First-principles data

With r2SCAN+rVV10, we obtain for Y4Ga2O9 (space group #14) an atomic volume of 14 Å³ per atom. With r2SCANh, we obtain for Cs8PdSn7I8O48 (space group #149) an atomic volume of 18 Å³ per atom. With HSE06+D3, we obtain for B15PN16 (space group C2) an atomic volume of 9 Å³ per atom. Calculations on Sr3Ir2O9 (space group #167) with r²SCAN yield an atomic volume of 13 Å³ per atom. With r²SCAN, we obtain for Ta4BSe8 (space group R3m) an atomic volume of 20 Å³ per atom. With r²SCAN, we obtain for TiV2Tc2 (space group #139) an atomic volume of 14 Å³ per atom. With r2SCAN+U, we obtain for CaPbV2O8 (space group Pnnm) an atomic volume of 15 Å³ per atom. With r²SCAN, we obtain for W4BeB4 (space group Amm2) an atomic volume of 10 Å³ per atom. Calculations on Ru2NbO6 (space group #12) with r²SCAN yield an atomic volume of 11 Å³ per atom. With r2SCAN+rVV10, we obtain for Sc4GeSe3 (space group I4/mmm) an atomic volume of 20 Å³ per atom. With r²SCAN, we obtain for Co3Al5O12 (space group #146) an atomic volume of 8 Å³ per atom. With r²SCAN, we obtain for TaNb2Ge2C2 (space group #194) an atomic volume of 14 Å³ per atom. Calculations on SrAl2C2 (space group #164) with r²SCAN yield an atomic volume of 14 Å³ per atom. Calculations on ScPt5Pb2 (space group I4/mmm) with r²SCAN yield an atomic volume of 21 Å³ per atom. With r²SCAN, we obtain for NbNi5Cu2Te2 (space group #139) an atomic volume of 14 Å³ per atom. With GGA-PBEsol, we obtain for Ba2Nb2O5N (space group P4/mmm) an atomic volume of 14 Å³ per atom.